{"formula": "Na2MgMn4Cl13", "sg": "C2/m", "xc": "r²SCAN+U", "calculated density [g/cc]": 2.62, "energy relative to competing phases [meV atom⁻¹]": 27}